DFT results

Crystal & Symmetry & Case & Theory & Remark & Result \\
\hline
Mg in place of one Si atom in the top plane of the Si/Ti-terminated C54-TiSi2(131) surface & - & axes a < b < c, Mg relaxes off the site & rev-vdW-DF2 & - & height of Mg above the clean surface's top atoms 0.80 Å; displacement of Mg from the lattice site 0.82 Å; distance from Mg to the nearest Si 2.73 Å; distance from Mg to the nearest Ti 2.83 Å; Bader charge of Mg 0.89 e; largest displacement of a host atom 0.09 Å \\
stibnite (antimony trisulfide) & - & Au in an interstitial position, at the chemical-potential limit giving the lowest formation energy, Δμ(Au) = 0 eV (elemental reference) & r2SCAN+rVV10 with HSE06 band edges & a lower state may be missing; not checked against measurements & formation energy with Fermi level at valence band top (charge +3) -0.51 eV; formation energy with Fermi level at valence band top (charge +2) -0.23 eV; formation energy with Fermi level at valence band top (charge +1) -0.07 eV; formation energy with Fermi level at valence band top (charge 0) 1.34 eV; formation energy with Fermi level at valence band top (charge -1) 2.36 eV; formation energy with Fermi level in mid gap 0.84 eV \\
gas-phase dissociative electron attachment e⁻ + ScH(NMe2)2 → ScH(NMe2) + NMe2⁻ & - & - & B2GP-PLYP-D3(BJ)//ωB97X-D3(BJ) & not checked against measurements & thermochemical threshold energy at 0 K 3.47 eV \\
bare TiN(100) & - & surface Ti atom (bonded to 5 N, and to N of the adsorbate; level with the adsorbate-free surface's top heavy atom; one of 2 alike) beside the adsorbed product of the step Zr(NMe2)4 → Zr(NMe2)3* + NMe2*, coverage 0.86 per nm² & r2SCAN ΔSCF on r2SCAN+rVV10 geometries & its lab check passed, but had no case like this; the program warned about the relaxation's electronic state; the product may have lower forms & core-level Ti 2p3/2 binding-energy shift (relative to the substrate's own line) -0.01 eV; initial-state part of the Ti 2p3/2 shift (relative to the substrate's own line) 0.00 eV; final-state (screening) part of the Ti 2p3/2 shift (relative to the substrate's own line) -0.01 eV \\
Si(SiH$_{3}$)$_{2}$F-H + OH⁻ + N(CH$_{3}$)$_{4}$⁺ (aq), Si-H bond cleavage (Si cluster) & - & 3 additional explicit water molecules, 1 M preassociated etchant, associative pathway & B3LYP-D4/C-PCM & this method missed its lab check & Gibbs energy rise at 25 °C (between the two points that set ωB97M-V's barrier) 44.8 kJ/mol \\
zincblende GeSi & F$\bar{4}$3m & Au replacing Ge, ordered approximant, net defect charge +1 e, 1×10²⁶ defects/m³, e-ph scattering omitted & HSE06 (partly with r2SCAN force constants) + T-matrix and Boltzmann transport & the same calculation in r2SCAN missed its lab check on dopants that give free carriers; rough, as its electronic state depends on the k-points; the real, disordered material conducts heat much less well; rough, as an atom is too loosely held to be harmonic; the force constants are rough & mean phonon-defect scattering rate (0.5 THz) 42 ns⁻¹; mean phonon-defect scattering rate (1 THz) 120 ns⁻¹; mean phonon-defect scattering rate (1.5 THz) 55 ns⁻¹; mean phonon-defect scattering rate (2 THz) 270 ns⁻¹; mean phonon-defect scattering rate (3 THz) 110 ns⁻¹; mean phonon-defect scattering rate (4 THz) 100 ns⁻¹ \\
cobalt (Co) & Fm$\bar{3}$m & Mn-O pair (Mn on Co's site and interstitial O), periodic simulation cell of 108 sites & RPBE on rescaled r2SCAN geometries & not checked against measurements; the functionals find different magnetic states & binding energy (of the most stable configuration found, positive if they attract) 0.221 eV \\
rutile tin dioxide & - & As replacing O, charge state +3, off-site As (interstitial–vacancy-like), free-carrier scattering neglected, defect concentration 1×10²⁰ cm⁻³, directionally averaged & PBEsol (partly with r2SCAN force constants) + T-matrix and Boltzmann transport & the same calculation in r2SCAN missed its lab check on dopants that give free carriers; the defect's scattering is probably a little low & lattice thermal conductivity at 200 K 22.6 W/(m K); lattice thermal conductivity at 400 K 14.3 W/(m K); lattice thermal conductivity at 600 K 10.6 W/(m K) \\
first-order saddle point on the gas-phase protolysis pathway from InCl$_{2}$I + HI to InClI$_{2}$ + HCl & - & singlet PES & ωB97X-D3(BJ) & - & magnitude of the imaginary frequency 512 cm-1; total Hirshfeld charge on the first reactant's atoms -0.12 e \\
low-density a-InGaZnO$_{4}$ model with ρ = 5.53 g·cm⁻³ & - & O atom (neighbours Ga at 1.92 Å (which has 4 O), Zn at 1.97 Å (4 O), Zn at 2.04 Å (3 O), In at 2.17 Å (5 O); 3.02 Å from the defect) at an O vacancy with one H 2.6 Å away (charge 0; as H on metal; the missing O was bonded to 1 Ga and 3 Zn; the metals nearest to the vacant site are Ga at 2.0 Å, Zn at 2.3 Å, Zn at 2.6 Å, Zn at 2.8 Å and Zn at 3.3 Å) & r2SCAN & a learned potential made the glass; the structure isn't a minimum in HSE06; it may ionize in a larger cell; this form is never the stable one in HSE06 & net s spin on the atom (in its PAW sphere) 0.010 electrons; net p spin on the atom (in its PAW sphere) 0.036 electrons \\
O dangling bond (backed by one Ge) with added H near the interface of GeO2 on Ge(110) & - & z = 1.6 Å into amorphous GeO$_{2}$, with z = 0 at interface 1 & HSE06 & one site in one model; the defect moves or rebonds away from this site; its rebonding leaves an atom further out short of a bond; a lower structure may be missing; not checked against measurements & binding energy (positive if bound) relative to a free H atom (charge 0 before and after) 3.77 eV; binding energy (positive if bound) relative to a free H atom (Fermi level at the VBM of Ge) 3.77 eV; binding energy (positive if bound) relative to a free H atom (Fermi level at mid-gap of Ge) 3.77 eV \\
the reaction Hf(NH2)CpCl2* → HfCp(NH)Cl2* + H* on Hf/N-terminated HfN(100) & - & - & rev-vdW-DF2 & the barrier may be too low, as DFT didn't follow the whole path & N-H distance in the transition state (breaking bond) 1.36 Å; magnitude of the transition state's imaginary frequency (rigid slab) 1385 cm-1; net Bader charge on the adsorbate in the transition state -1.09 e; zero-point correction to the forward barrier -0.15 eV \\
ZrO$_{2}$/SiO$_{2}$ gate stack on Si(001) & - & O atom (bonded to 2 Si at 1.62 to 1.69 Å with an angle of 140°; 3.4 Å from the defect's centre; 1.0 Å into the amorphous SiO2 from the Si/SiO2 interface at the channel's upper face) at a Si dangling bond (backed by three Si) (charge -1; 0.2 Å into the Si from the Si/SiO2 interface at the channel's upper face) in a stack & r2SCAN ΔSCF on HSE06 geometries & atoms' shifts narrowly missed their lab check; one small model of the interface & core-level O 1s binding-energy shift (relative to the same atom without the defect) -0.52 eV \\
alpha-Al2O3 & R-3c & Ca on Al's site next to a vacancy of Al, charge -3, spin 1/2, about C1 symmetry, nucleus: Al with 6 O at 1.82 to 1.97 Å, 3.86 Å from the atom with the most spin & DD-PBE0 on HSE06 geometries & - & net spin on the atom (in its Voronoi cell) 0.011 electrons \\
single interstitial Rh atom in a-Y$_{2}$Si$_{2}$O$_{7}$ & - & total charge +1, sample mean over the set of cells & r2SCAN & a learned potential made the glass & Bader charge of Rh (at the start of migration) 0.52 e; net spin moment (at the start of migration) 0.0 μB; distance from Rh to its nearest atom (at the start of migration) 2.04 Å; strain energy of the glass (at the start of migration) 2.10 eV \\
amorphous indium gallium oxide with an atomic In:Ga ratio of 1:2 & - & O atom (of those within 4 Å) whose 1s level changes most at an O vacancy holding one H (charge -1; with two electrons trapped on metals) & LAK ΔSCF on r2SCAN geometries & not checked against measurements; a learned potential made the glass; some sites may ionize in a larger cell; some sites aren't minima in HSE06; some sites include a lasting rearrangement of the glass; most sites are probably less stable than at charge +1 & scatter (1σ) of the core-level O 1s binding-energy shift (over 25 sites) 0.58 eV \\
zb-GaN (F-43m) (110) free-standing film of 10 cation layers & - & Miller indices referred to a 4.5 × 4.5 × 4.5 Å cell, 2×2 surface cell, 3 H$_{2}$O adsorbed per 57 Å² cell on each surface & r2SCAN+rVV10 & not checked against measurements & mean bond length of O bound to 3 cations (at the surface) 1.90 Å; mean Bader charge of O bound to 3 cations (at the surface) -1.31 e; mean bond length of OH bound to 1 cation (at the surface) 1.81 Å; mean Bader charge of OH bound to 1 cation (at the surface) -0.67 e \\
amorphous SiO2 with 4.1 OH per nm² & - & band of the antisymmetric Si-O stretch of O bonded to two Si (one mode per cell) at the reacting site after the step O-H* + SiMe3(NEt2) → O-SiMe2(NEt2)* + CH4, 1.5 nm² cell & PBEsol & such values missed their lab check in r2SCAN+rVV10; one small patch, and a learned potential made the glass; the product may have lower forms & harmonic wavenumber 1107 cm-1 \\
TiCl$_{3}$⁻ formation by dissociative electron attachment to gas-phase TiCl$_{3}$(hmds), with neutral hmds as co-fragment & - & hmds: bis(trimethylsilyl)amido & PBE0-D3(BJ)//ωB97X-D3(BJ) & not checked against measurements & thermochemical threshold energy at 0 K 1.64 eV \\
[WO$_{2}$(C$_{2}$HO$_{4}$)(C$_{2}$O$_{4}$)(H$_{2}$O)]⁻ in aqueous solution & - & distorted octahedral, singlet, ligand bound by 3 carboxyl O, protonated at carboxyl O; ligand, in any protonation state: oxalate & B3LYP-D4/C-PCM with no outer waters & - & shortest bond length from W to the ligand's carboxyl O 2.017 Å; longest bond length from W to the ligand's carboxyl O 2.138 Å; shortest bond length from W to oxo 1.725 Å; longest bond length from W to oxo 1.734 Å; bond length from W to water 2.340 Å \\
aqueous conversion of [Ti(C2H3O2)(H2O)5]²⁺ (pentagonal bipyramidal, doublet, ligand bound by 2 carboxyl O) to [Ti(C2H4O2)(OH)(H2O)4]²⁺ (octahedral, doublet, ligand bound by 1 carboxyl O, protonated at carboxyl O) & - & balanced by liquid water; ligand, in any protonation state: acetate & LC-ωPBE-D3(BJ)/SMD//B3LYP-D4 with no outer waters & not checked against measurements & standard Gibbs energy change at 25 °C 16.0 kJ/mol \\
amorphous gallium zinc oxide with an atomic Ga:Zn ratio of 2:1 & - & Ga atom (bonded to 4 O; 3.09 Å from the defect) at an O vacancy (charge +2; the missing O was bonded to 3 Ga; nearest metals Ga at 2.3 Å, Ga at 2.4 Å, Ga at 2.7 Å, Zn at 2.9 Å and Ga at 3.1 Å) & LAK on r2SCAN geometries & such values missed their lab check; a learned potential made the glass; includes a lasting rearrangement of the glass & quadrupole coupling C_Q of ⁷¹Ga 15.0 MHz \\
trinickel silicide (Ni$_{3}$Si) & Pm$\bar{3}$m & He in an interstitial position, at 1 bar He, assuming no compound formation & r2SCAN & not checked against measurements & log10 of the solubility in He atoms per host atom (100 °C) -76.0; log10 of the solubility in He atoms per host atom (400 °C) -44.8; log10 of the solubility in He atoms per host atom (800 °C) -30.4 \\
H-terminated 4H-SiC(0001) (one H per surface Si atom) & - & etch step (*C)Si(OH)3 + H2O(g) + H2O(g) → *CH + H2O(g) + Si(OH)4(g) (H2O breaking the last Si-C back bond, with a second H2O as the proton's relay; once the site has reacted with 2 H2O), simulation cell of 0.98 nm² & r2SCAN+rVV10 & this method missed its lab check on barriers; on the hexagonally stacked one of this polytype's two terraces; other bonds change too & activation barrier (from the adsorbed state) 2.14 eV; transition-state energy (relative to the separated reactants) 0.97 eV; overall barrier (largest rise from any state to a later one, desorption included) 2.14 eV \\